Calculations on Y at infinite dilution in Hf₄N₄Ta (space group I4/m, No. 87) with r²SCAN yield a solution energy of Y relative to its pure element of -0.19 eV, a solution enthalpy ΔH_sol of Y at the solid solubility limit of 0.72 eV and a volume change per Y solute atom of 4.5 Å^3.

Calculations on Y at infinite dilution in Hf₄N₃ (space group R3m, No. 160) with r²SCAN yield a solution energy of Y relative to its pure element of -0.09 eV, a solution enthalpy ΔH_sol of Y at the solid solubility limit of 0.52 eV and a volume change per Y solute atom of 5.3 Å^3.

With r²SCAN, we obtain for a dilute Y solute in ScZr3N (space group Pm-3m) a solution energy of Y relative to its pure element of 0.48 eV, a solution enthalpy ΔH_sol of Y at the solid solubility limit of 0.48 eV and a volume change per Y solute atom of 6.0 Å^3.

Calculations on a dilute Y solute in Ti3AlC2 (space group P63/mmc) with GGA-PBEsol yield a solution energy of Y relative to its pure element of 0.65 eV, a solution enthalpy ΔH_sol of Y at the solid solubility limit of 0.93 eV and a volume change per Y solute atom of 10.2 Å^3.